Simulation summary

Compound & Space group & System & Functional & Result \\
\hline
Ga3Al5O12 & P-1 & - & r2SCANh & energy of formation -2.86 eV/atom \\
Fe3MoO6 & R-3 & - & HSE06 hybrid DFT & energy of formation -1.69 eV/atom \\
monoclinic Cu2TiS3 & Cc & spin polarisation off & r2SCAN+rVV10 & volume 18.4 Å³/atom \\
tetragonal Lu2Bi3 & P4/nmm & - & r2SCAN+rVV10 & theoretical band gap 0.00 eV \\
triclinic Cu2ZrO4 & P-1 & - & r2SCAN meta-GGA & volume 11.0 Å³/atom \\
MgAl2SbAsSe4 & P3m1 & - & r2SCAN+rVV10 & net moment 0.00 μB/atom \\
cubic KBa4B3N6 & Im-3m & (111)-oriented surface & r2SCAN meta-GGA & surface energy 0.82 J/m2 \\
orthorhombic Mn7As3 & Cmcm & - & r2SCAN+rVV10 & energy of formation -0.34 eV/atom \\
tetragonal GeRu2O6 & P4_2/mnm & - & r2SCAN meta-GGA & net moment 0.00 μB/atom \\
monoclinic ZrNb3Mn8 & Cm & - & r2SCAN meta-GGA & volume 15.1 Å³/atom \\
trigonal Ti3Ta2N4 & P-3m1 & - & r2SCAN meta-GGA & energy of formation -1.61 eV/atom \\
orthorhombic Gd2SnO5 & Pbam & - & r2SCAN+rVV10 & largest atomic moment 6.86 μB; magnetisation 0.00 T; lead of parallel spins over the best other order -3 meV per magnetic atom \\
tetragonal BaMn2SbP & I4mm & - & HSE06 hybrid DFT & theoretical least direct gap 0.82 eV \\
monoclinic AuRuF7 & P2_1/c & - & r2SCAN+rVV10 & energy of formation -1.64 eV/atom \\
WFe5P3 & Amm2 & - & r2SCAN meta-GGA & bulk modulus 179 GPa \\
GdBiO3 & P63cm & - & r2SCAN meta-GGA & volume 16.4 Å³/atom \\
tetragonal Cu2Sc2O5 & I4_1/amd & - & r2SCAN+U & density 4.64 g/cm³ \\
monoclinic FeScGeSe5 & P2_1/m & - & r2SCAN+rVV10 & density 4.85 g/cm³; energy above competing phases 49 meV/atom; cohesive energy 4.14 eV/atom \\
triclinic As2TeS2 & P-1 & - & r2SCAN+rVV10 & net moment 0.00 μB/atom \\
HgCdZn2Te4 & I-42m & - & r2SCAN+rVV10 & energy of formation -0.42 eV/atom \\
monoclinic AgCl2 & C2/m & - & r2SCAN+rVV10 & theoretical least direct gap 0.49 eV \\
orthorhombic NaOH & Pbcm & - & r2SCAN meta-GGA & bulk modulus 44 GPa \\
BaMgTiTe4 & I-4 & - & r2SCAN+rVV10 & volume 36.7 Å³/atom \\
triclinic Zr2WN4 & P-1 & - & HSE06 hybrid DFT & net moment 0.00 μB/atom \\
rhombohedral InCr2W2O3F9 & R32 & (01-18)-oriented surface & r2SCAN+U & surface energy 1.09 J/m2 \\
hexagonal MnO & P-6m2 & - & r2SCAN+U & magnetisation with spins free to turn 0.00 T; net moment per magnetic atom with spins free to turn 0.00 μB \\
hexagonal CuFeRh2O5 & P-6m2 & - & r2SCAN+U & gain of a spin spiral over the lowest collinear order 19.3 meV per magnetic atom; twist of the spin spiral 753 ° per nm \\
trigonal Na2Ca2Nb6W3Te3O36 & P-3m1 & - & r2SCAN meta-GGA & energy of formation -2.28 eV/atom \\
monoclinic Mg2WSe5 & Pc & - & r2SCAN+rVV10 & energy of formation -0.90 eV/atom \\
rhombohedral Bi3MnFe3ThO12 & R3 & - & r2SCAN meta-GGA & net moment 0.00 μB/atom \\
BaFeTe3 & P-1 & - & r2SCAN meta-GGA & volume 34.7 Å³/atom \\
cubic Ra2BaWO6 & Fm-3m & (311)-oriented surface & r2SCAN meta-GGA & surface energy 0.56 J/m2 \\